* NiZnInBi (P3m1), +1.5% biaxial strain in the (0001) plane: GGA-PBE density of states within about 0.2 eV of the Fermi level 0.399 states/eV per atom, mean Fermi velocity 8.012 10⁵ m/s
* WTaGe<sub>2</sub>Si<sub>2</sub> (P4mm): GGA-PBE density of states within about 0.2 eV of the Fermi level 0.251 states/eV per atom, Drude plasma energy (mean over directions) 3.824 eV, Drude plasma energy (in the basal plane) 4.396 eV, Drude plasma energy (along c) 2.285 eV, resistivity times mean free path, ρλ (mean over directions) 21.83 10⁻¹⁶ Ω m², resistivity times mean free path, ρλ (in the basal plane) 16.63 10⁻¹⁶ Ω m²
* PbGe9 (Imm2): MS2 (remark: doubtful) density of states within about 0.2 eV of the Fermi level 0.040 states/eV per atom
* HgGeSeTe (P4/mmm): r²SCAN density of states within about 0.2 eV of the Fermi level 0.306 states/eV per atom, mean Fermi velocity 6.258 10⁵ m/s
* Fe<sub>3</sub>CoB<sub>4</sub> (Imm2): GGA-PBE density of states within about 0.2 eV of the Fermi level 0.518 states/eV per atom, spin polarisation near the Fermi level -55.76 %, largest spin moment on one atom 1.635 μB
* Na2PtVO4 (C2/m): GGA-PBE (remark: doubtful) density of states within about 0.2 eV of the Fermi level 0.393 states/eV per atom
* HfVN2 (P4/mmm), -3.6% uniaxial strain along [100]: GGA-PBE (remark: not the ground state) density of states within about 0.2 eV of the Fermi level 0.691 states/eV per atom, mean Fermi velocity 3.710 10⁵ m/s, spin polarisation near the Fermi level 48.12 %, largest spin moment on one atom 1.262 μB, uniaxial stress, positive in tension -13.30 GPa
* ordered HgSe<sub>0.2</sub>Te<sub>0.8</sub> (I4/mmm), on the lattice of Pb5SeTe4: GGA-PBEsol density of states within about 0.2 eV of the Fermi level 0.766 states/eV per atom
* WReO<sub>6</sub> (P4/mmm), at 7.5 GPa: GGA-PBE density of states within about 0.2 eV of the Fermi level 0.162 states/eV per atom
* CoNi<sub>2</sub>Cu<sub>2</sub> (I4/mmm): GGA-PBE density of states within about 0.2 eV of the Fermi level 1.307 states/eV per atom, spin polarisation near the Fermi level -67.76 %, largest spin moment on one atom 1.647 μB
* NbTaV2Si4 (Pmmm): GGA-PBE density of states within about 0.2 eV of the Fermi level 0.590 states/eV per atom
* Hf<sub>2</sub>TiC<sub>3</sub> (I4/mmm): r²SCAN density of states within about 0.2 eV of the Fermi level 0.121 states/eV per atom